Simulation summary

## Li8O2BrCl3 (space group Amm2)
HSE06 results
theoretical VBM–CBM gap: 6.49 eV

## Ni2PdSn (space group P4/mmm)
r²SCAN results
remark: doubtful: the average over energy may be far from the value at the Fermi level itself, and can even change the other way
electronic density of states near the Fermi level (within about 0.4 eV): 0.722 states/eV per atom

## Mg2Pd3Sc (space group P4/mmm)
GGA-PBEsol results
electronic density of states near the Fermi level (within about 0.4 eV): 0.438 states/eV per atom

## HfN4Sc4 (space group I4/m)
PET-OMat-S (machine-learned potential) results
C44: 120.7 GPa
Hill-averaged Poisson ratio: 0.207
vL (polycrystal): 7.371 km/s
shear sound speed (polycrystalline): 4.482 km/s
Debye temperature ΘD from the average sound velocity: 628.1 K

## (11-20)-oriented BaIr surface (space group P6_3/mmc), thickness t = 5.3 Å
HSE06 results
theoretical VBM–CBM gap: 0.00 eV

## AsSe2 (space group C2/m), sheet, 3 layers
HISS+SOC results
theoretical smallest direct gap: 1.809 eV

## CaGeMg (space group P31m)
r²SCAN results
a: 7.309 angstrom
c-axis length: 4.476 angstrom

## Mg5PtZn4 (space group P4/mmm), point defect Li(Mg) (next to 6 Mg and 8 Zn), substitution level 1/20
r²SCAN results
energy of substitution: -0.17 eV

## In3Sc12Ti (space group P4/mmm), point defect Al(In) (site 1 of 2), substitution level 1/6
r²SCAN results
a: 4.485 angstrom
c-axis length: 18.18 angstrom
avg. dopant–NN distance (12 neighbors): 3.143 angstrom
volume change per atom: -0.840 %

## dinickel germanide (space group P6_3/mmc), point defect Fe(Ni) (11-fold site), substitution level 1/24
r²SCAN results
energy of substitution: 0.76 eV

## S8Sn2TaZr (space group P2/m), neutral point defect Zr(Sn) (site 1 of 2), 24-atom host supercell, chemical potentials taken from the elemental phases
SG4 results
remark: doubtful: it includes the strain energy of another functional's geometry
formation energy: -2.62 eV

## orthorhombic silicon disulfide, point defect C(S), substitution level 1/24
MACE-MPA-0 (machine-learned potential) results
remark: doubtful: it includes the strain energy of another functional's geometry
energy of substitution: 4.62 eV

## GaGe4La2Ni3 (space group P-4m2)
r²SCAN results
electronic density of states near the Fermi level (within about 0.4 eV): 0.413 states/eV per atom

## D024 Pt3Ti (space group P6_3/mmc), point defect Rh(Ti) (site 2 of 2), substitution level 1/12
GGA-PBEsol results
electronic density of states near the Fermi level (within about 0.4 eV): 0.670 states/eV per atom
spin polarization near EF: -4.46 %

## Hf5MoN6 (space group P-6m2), neutral point defect Hf(Mo), simulation box of 48 atoms
GGA-PBEsol results
electronic density of states near the Fermi level (within about 0.4 eV): 0.333 states/eV per atom

## (010)-oriented Cu5Pd6V surface (space group Cmmm), thickness t = 17.5 Å
GGA-PBEsol results
γ_surf: 1.79 J/m^2

## (10-10)-oriented Ga2GeMn2 surface (space group P-3m1), thickness t = 10.6 Å
GGA-PBEsol results
electronic density of states near the Fermi level (within about 0.2 eV): 0.579 states/eV per atom
spin polarization near EF: 18.28 %
highest spin moment of any atom: 3.124 μB

## CaCu4O6Sr (space group Pmm2)
GGA-PBEsol results
density ρ: 5.239 g cm⁻³
mean nearest-neighbour (NN) spacing: 1.966 angstrom
a: 3.960 angstrom
b: 10.97 angstrom
c-axis length: 3.485 angstrom
average bond length from Sr to its 8 closest atoms: 2.622 angstrom

## Mo2P7Ta3W2 (space group P3m1)
HISS results
electronic density of states near the Fermi level (within about 0.4 eV): 0.268 states/eV per atom

## CrPd5Te (space group P4/mmm), P substituting for Te, 1 in 4
r²SCAN results
remark: not the ground state
a: 3.991 angstrom
c-axis length: 7.201 angstrom
avg. dopant–NN distance (8 neighbors): 2.481 angstrom
volume change per atom: -2.677 %

## O4PtSn (space group C2/m)
rVV10 results
remark: without LO-TO splitting
maximum zone-center phonon frequency (no LO-TO splitting): 536 cm⁻¹

## FeAu4 (space group I4/mmm)
r²SCAN results
average volume per atom: 16.6 Å³/atom

## Ti4CrCN4 (space group C2/m), neutral C-on-N antisite (next to 2 Cr and 4 Ti), 30-atom cell
GGA-PBEsol results
remark: not the ground state
electronic density of states near the Fermi level (within about 0.4 eV): 0.416 states/eV per atom
spin polarization near EF: 0.04 %
total spin moment per cell: 3.988 μB
highest spin moment of any atom: 1.719 μB

## Nb2Pd5Ru (space group Pbam), neutral point defect N(i), 32-atom host supercell, chemical potentials taken from the elemental phases
MACE-MPA-0 (machine-learned potential) results
formation energy: 0.25 eV

## La4Se3Sn (space group I4/mmm)
HSE06 results
theoretical VBM–CBM gap: 0.00 eV

## SrIn5 (space group F-43m), neutral In interstitial, 24-atom cell, In-rich
PET-OMat-S (machine-learned potential) results
formation energy: 0.17 eV

## (110)-oriented CoPt4V5 surface (space group P4/mmm), thickness t = 7.5 Å
r2SCAN+rVV10 results
electron work function: 4.89 eV

## ordered AlP0.75As0.25 (space group Pmm2), neutral point defect V(Al) (next to 4 P), simulation box of 32 atoms
rVV10 results
remark: doubtful: the moment doesn't fit the electron count, so bands are partly filled on this k-mesh
total spin moment per cell: 2.898 μB
highest spin moment of any atom: 0.269 μB

## ZrPt6Ag (space group P4/mmm), neutral Pt-on-Ag antisite, 32-atom cell, from the pure elements
HSE06 results
remark: doubtful: it includes the strain energy of another functional's geometry
formation energy: -0.05 eV

## Ag2Pd3Sn (space group P2/m), point defect In(Pd) (next to 6 Ag, 4 Pd and 2 Sn), substitution level 1/12
GGA-PBEsol results
energy of substitution: 0.42 eV

## zinc oxide (space group F-43m), point defect Pb(Zn), 12.5% Pb-doped
DD-PBE0 results
theoretical largest spacing between adjacent energy levels near the Fermi level: 2.220 eV
theoretical ε(lowest unoccupied) − ε(highest occupied): 2.220 eV
experiment: undoped ZnO (zinc blende, F-43m): band gap 3.27 eV

## (0001)-oriented AsCuZn surface (space group P-3m1), thickness t = 14.4 Å
HSE06 results
electronic density of states near the Fermi level (within about 0.2 eV): 0.318 states/eV per atom